Computed values

We ran r2SCAN on orthorhombic La₂CuSi₃ (space group Fmmm, orthorhombic) and found that its mean Bader basin volume (La) is 22.7 Å³, its mean Bader basin volume (Cu) is 17.8 Å³ and its mean Bader basin volume (Si) is 21.8 Å³.